Simulation summary

| compound | space group | system | functional | remark | net magnetization [μB per atom] |
|---|---|---|---|---|---|
| trigonal TiReS3Se | P3m1 | on the lattice of WReS3Se | LDA | - | 0.05 |
| orthorhombic K4VBi2 | Cmcm | - | PBE | - | 0.00 |
| orthorhombic MgFeCr4O8 | Imm2 | +1.5% uniaxial strain along [100], other dimensions held | PBE | - | 0.29 |
| trigonal RuRhCo8 | P3m1 | +1% uniaxial strain along [11-20] | PBE | - | 1.29 |
| L11 NiCu | R-3m | +2% biaxial strain in the (0001) plane, other dimensions held | WC | doubtful | 0.00 |
| tetragonal BaMnSb2 | I4/mmm | +1% biaxial strain in the (001) plane | PBE+U | - | 0.00 |
| cubic V2MnSi | Fm-3m | - | LDA | - | 0.06 |
| hexagonal FeAs | P63/mmc | on the lattice of FeSb | WC | - | 1.00 |